First-principles data

spinel zinc indate (uniaxial strain ∥ [111]: +2%) was studied in DFT (r2SCAN) (remark: doubtful), where its hole effective mass (harmonic mean over directions) equals 1.606 m_e. Within DFT (PBE), thallium bismuth sulfide (space group R-3m, no. 166) is found to have a hole effective mass (harmonic mean over directions) of 0.225 m_e. WSSe (space group Cm, no. 8) (+1.6% biaxial (100) strain at constant perpendicular cell length) was studied in GFN1-xTB (tight binding), where its hole effective mass (harmonic mean over directions) equals 0.679 m_e, its E(ε) − E(0) equals 6.177 meV per atom and its average in-plane normal stress (+ tensile, − compressive) equals 3.357 GPa. Within DFT (PBEsol), TaSbO5 (space group Amm2) is found to have a hole effective mass (harmonic mean over directions) of 1.976 m_e. K2ClBr (space group P4mm, no. 99) was studied in DFT (LDA), where its hole effective mass (harmonic mean over directions) equals 1.006 m_e. Within DFT (LDA), Ge2SeTe (space group Cm, no. 8) (+1% equibiaxial strain in (010)) (remark: doubtful) is found to have a hole effective mass (harmonic mean over directions) of 0.094 m_e. Within DFT (r2SCAN), Na3ClI2 (space group P-3m1, no. 164) is found to have a hole effective mass (harmonic mean over directions) of 0.931 m_e. Within DFT (PBE), GeSi5C6 (space group P3m1, no. 156) (keeping the SnSi5C6 lattice) is found to have a hole effective mass (harmonic mean over directions) of 0.578 m_e. InGa3Se3S (space group P3m1, no. 156) (4.5 GPa) was studied in rev-vdW-DF2, where its hole effective mass (harmonic mean over directions) equals 0.166 m_e. Within DFT (PBEsol), Cs2NaBiF6 (space group P4/mmm) is found to have a hole effective mass (harmonic mean over directions) of 0.549 m_e. Mg2ZnO3 (space group P-3m1, no. 164) (-1% equibiaxial strain in (11-20)) was studied in optB88-vdW, where its hole effective mass (harmonic mean over directions) equals 1.129 m_e, its E(ε) − E(0) equals 2.012 meV per atom and its average in-plane normal stress (+ tensile, − compressive) equals -3.323 GPa. Within DFT (PBE), alpha-Zr2N2S (+2.4% equibiaxial strain in (11-20)) is found to have a hole effective mass (harmonic mean over directions) of 0.440 m_e, an E(ε) − E(0) of 13.14 meV per atom and an average in-plane normal stress (+ tensile, − compressive) of 5.894 GPa. WMoO6 (space group Amm2, no. 38) was studied in DFT (r2SCAN) (remark: doubtful), where its hole effective mass (harmonic mean over directions) equals 1.694 m_e. SnCSi2O8 (space group C2, no. 5) (4 GPa) was studied in DFT (PBE) (remark: doubtful), where its hole effective mass (harmonic mean over directions) equals 3.190 m_e. MnSiCl6 (space group R3, no. 146) was studied in rev-vdW-DF2 (remark: doubtful), where its hole effective mass (harmonic mean over directions) equals 4.891 m_e. Within GLLB-SC, GaAlO3 (space group R3c, no. 161) is found to have a hole effective mass (harmonic mean over directions) of 1.865 m_e. Within r2SCAN+D4, In4Se3S (space group P3m1, no. 156) is found to have a hole effective mass (harmonic mean over directions) of 0.265 m_e. Within DFT (r2SCAN), Zn2HfSnO6 (space group R3, no. 146) (remark: doubtful) is found to have a hole effective mass (harmonic mean over directions) of 3.584 m_e. Within rSCAN, Ba2ZrSnO6 (space group P4/mmm, no. 123) is found to have a hole effective mass (harmonic mean over directions) of 1.405 m_e. A sheet of GaGe2SbS5 was studied in DFT (r2SCAN), where its hole effective mass (harmonic mean over directions) equals 0.576 m_e. anatase hafnium dioxide (-1% equibiaxial strain in (001)) was studied in DFT (PBEsol) (remark: doubtful), where its hole effective mass (harmonic mean over directions) equals 1.143 m_e. Experimentally, SiC (6H, P63mc) has a hole mass of 1 m_e (p-type, Hall measurements). 2H-silicon carbide (-1.5% equibiaxial strain in (0001)) was studied in DFT (LDA), where its hole effective mass (harmonic mean over directions) equals 0.747 m_e, its E(ε) − E(0) equals 9.230 meV per atom and its average in-plane normal stress (+ tensile, − compressive) equals -9.922 GPa. K2SnAs2 (space group Ibam, no. 72) was studied in DFT (PBEsol), where its hole effective mass (harmonic mean over directions) equals 1.238 m_e. B4N3As (space group P-6m2, no. 187) was studied in DFT (LDA), where its hole effective mass (harmonic mean over directions) equals 0.075 m_e. A-type Y2O3 (space group P-3m1) (at 5 GPa) was studied in PBE+SOC, where its hole effective mass (harmonic mean over directions) equals 0.895 m_e. Within DFT (LDA), ScGaGeSiO7 (space group P1, no. 1) (-3% equibiaxial strain in (001)) is found to have a hole effective mass (harmonic mean over directions) of 1.485 m_e. SrCaTiSnO6 (space group Pmmm, no. 47) was studied in DFT (PBEsol), where its hole effective mass (harmonic mean over directions) equals 1.101 m_e. In4GaAlN6 (space group P3m1, no. 156) was studied in DFT (PBE), where its hole effective mass (harmonic mean over directions) equals 0.177 m_e. double perovskite Cs2AgInF6 (space group Fm-3m) (+1.5% uniaxial strain along [001]) was studied in DFT (r2SCAN) (remark: doubtful), where its hole effective mass (harmonic mean over directions) equals 2.114 m_e. MgSnS2 (space group P4mm) was studied in DFT (LDA) (remark: doubtful), where its hole effective mass (harmonic mean over directions) equals 0.277 m_e. Within DFT (PBEsol), Pb2ZrSnS6 (space group Cm) (remark: doubtful) is found to have a hole effective mass (harmonic mean over directions) of 0.610 m_e. Within DFT (PBE), Zr2PtNiSn2 (space group R3m) (-3% uniaxial strain along [1-100]) is found to have a hole effective mass (harmonic mean over directions) of 0.557 m_e, an E(ε) − E(0) of 10.08 meV per atom and a σ_uniaxial (tensile > 0) of -5.173 GPa.